Calculated properties

r2SCAN run on LaPd2Zn (R-3m) finished: reflectivity at 450 nm = 46 %, reflectivity at 550 nm = 43 %, reflectivity at 633 nm = 54 %, reflectivity at 650 nm = 57 %
r2SCAN run on Y₂CoPtAl₄ intermetallic (Amm2) finished: reflectivity at 450 nm = 52 %, reflectivity at 550 nm = 54 %, reflectivity at 633 nm = 54 %, reflectivity at 650 nm = 55 %
r2SCAN run on palladium platinum germanide (PdPt₃Ge₄) (Pm) finished: reflectivity at 450 nm = 52 %, reflectivity at 550 nm = 53 %, reflectivity at 633 nm = 50 %, reflectivity at 650 nm = 50 %
r2SCAN run on scandium nickel boride (Sc₃Ni₂₀B₆) (Fm3̄m) finished: reflectivity at 450 nm = 47 %, reflectivity at 550 nm = 53 %, reflectivity at 633 nm = 58 %, reflectivity at 650 nm = 58 %